| Formula | Space group | Case | Functional | Remark | Result |
|---|---|---|---|---|---|
| 4H-SiC | P63mc | O on C's site next to S on C's site, 4H polytype, charge +2, on the C site with 4 Si at 1.89 Å | r²SCAN | - | net Bader charge of one carbon atom located 3.5 Å from the centre of the defect -2.71 e; net Bader charge of one silicon atom located 3.5 Å from the center of the defect, for the lower-valued of 2 kinds of site there 2.17 e; Bader charge of one Si atom 3.5 Å from the defect center (higher value of the 2 types at that distance) 2.71 e; C Bader charge averaged over 2 atoms located 4.0 Å from the center of the defect -2.74 e |
| an O vacancy with added S near the interface of amorphous Al2O3 on β-Ga2O3(-201) | - | 1.1 Å into the amorphous Al2O3 from interface 1 | HSE | one site in one model | total spin magnetisation in charge state +2 0.00 Bohr magnetons; minimum bond length at the S atom (S–O bond), charge state +2 1.641 Å; IAO partial charge on S (charge state +2) 0.33 e |
| gas-phase ligand exchange Rh(acac)(cod) + AlCl3 → Rh(cod)Cl + Al(acac)Cl2 | - | acac: acetylacetonate, cod: 1,5-cyclooctadiene | PW6B95-D3(BJ)//ωB97X-D3(BJ) | not checked against measurements | ΔH_rxn at 298 K -93.0 kJ/mol |
| bare cubic TaN(100), distorted | - | C atom (bonded to 3 H and O) of intact adsorbed SiMe3(OMe), coverage 0.65 per nm² | RPBE ΔSCF on r2SCAN+rVV10 geometries | not checked against measurements; the thin slab distorts; the surface is metastable, as it has a lower form; the slab is probably too thin, so it may be 0.4 eV off; at best metastable, as a reacted form is lower | core-level C 1s binding-energy shift (relative to C bonded to 3 H and O in gaseous SiMe3(OMe), after adding the adsorbate-free surface's work function) -1.40 eV |
| beta-silicon nitride | - | Si-on-N antisite defect paired with B on the Si site, on the N site with 3 Si neighbours at a mean 1.74 Å, net spin 1 μB at charge -1 and 0 μB at charge -2, in a metastable form at charge -1 | DD-r2SCAN | one charge is never the lowest (negative U); the same atoms are lower as another defect | mass-weighted displacement ΔQ between charge states -1 and -2 2.58 amu^½ Å; maximum displacement of any atom between the q = -1 and q = -2 geometries 0.42 Å |
| Si52N56H16 model of Si-rich a-SiN:H with 13% hydrogen content | - | reaction Si-Si + NH3 → Si-NH2 + H-Si of one molecule with one Si-Si bond, at one 2.36 Å bond picked as typical, with the attacked Si bonded to 1 H, 2 N and 1 Si, and the leaving Si to 3 N and 1 Si at angles of 104°, 107° and 116° to the bond | PBE0-D3(BJ) on r2SCAN+rVV10 geometries | the same calculation in r2SCAN+rVV10 missed its lab check on reaction energies; the glass is a bond-switching model | E(product) − E(empty glass) − E(free molecule) 0.38 eV |
| interstitial hydrogen close to the interface between Si3N4 and GaN(1-100) | - | 5.8 Å into the GaN from interface 2, bonded to 1 Ga + 1 N at charge +1, bonded to 3 Ga at charge -1 | HSE | one site in one model; a metastable level; the H stays a proton, with its electrons on the stack's own atoms; this method missed its lab check; includes rebonding | vertical charge transition level above the GaN VBM (charge -1 → 0) 1.11 eV; lattice relaxation energy following the vertical -1 → 0 transition 0.95 eV; mass-weighted displacement ΔQ between charge states 0 and -1 6.0 amu^½ Å |
| In-Ga-Zn oxide (amorphous, 2:3:1 metal atomic ratio) | - | In atom (bonded to 5 O; 3.02 Å from the defect) at an O vacancy holding one H (charge +1; as H on metal; the missing O was bonded to 1 In and 2 Ga; nearest metals Ga at 1.6 Å, In at 2.5 Å, Ga at 2.8 Å, Ga at 2.8 Å and In at 3.2 Å) | LAK on r2SCAN geometries | such values missed their lab check, which had only other elements; a learned potential made the glass; includes a lasting rearrangement of the glass | ¹¹⁵In quadrupolar coupling constant C_Q 170 MHz |
| zinc-blende GaAs | F-43m | Te on As's site next to a vacancy of Ga, charge -1, spin 1/2, about Cs symmetry, nucleus: As with 3 Ga at 2.42 to 2.45 Å, 3.68 Å from the atom with the most spin, mean of 2 alike | HSE | sensitive to the k-mesh; the isotropic part lacks core polarization; in a test radical the isotropic part was over 25% off the all-electron value | isotropic hyperfine coupling to arsenic-75 98.2 MHz; ⁷⁵As anisotropic HFCC (A∥ − A_iso)/2 15.4 MHz |
| aqueous Si-O bond rupture in the Si(OH)3-OSi(NH2)3 cluster model of Si oxynitride with HF as the etching species | - | 3 further explicit waters, etchant at 1 mol/L, associative path | LC-ωPBE-D3(BJ)/SMD//B3LYP-D4 | this method missed its lab check | free energy of the pre-reaction complex with respect to the isolated reactants at 25 °C -18.4 kJ/mol; Gibbs free energy of the first transition state (Si-F bond formation) relative to the separated reactants at 25 °C 20.3 kJ/mol; relative Gibbs energy of the intermediate adduct (25 °C, separated reactants taken as zero) -4.6 kJ/mol; ΔG‡(TS2) with respect to the separated reactants for Si–O bond scission at 25 °C 31.6 kJ/mol; free energy of the product complex with respect to the isolated reactants at 25 °C 3.9 kJ/mol |
| α-aluminum oxide | R-3c | Zr on the Al site paired with Si on the Al site, charge -1, spin 1/2, about C1 symmetry, nucleus: Al with 6 O at 1.71 to 2.15 Å, 3.38 Å from the atom with the most spin | r2SCAN on HSE06 geometries | this charge is never the stable one | ²⁷Al quadrupolar coupling constant -11.8 MHz; integrated spin magnetization in the atom's Voronoi volume 0.005 electrons |
| clean Co(0001) surface | - | surface Co atom (bonded to 9 Co, and to 2 F of the adsorbate; 0.1 Å above the adsorbate-free surface's top heavy atom) beside the adsorbed product of the step WF5* → WF4* + F* (earlier: WF6 dissociates at its bond to F), coverage 1.19 per nm² | PBEsol ΔSCF on r2SCAN+rVV10 geometries | its lab check passed, but had no case like this; the product may have lower forms; about the mean of a spin-split line | Co 2p3/2 core-level shift with respect to the substrate line -0.15 eV |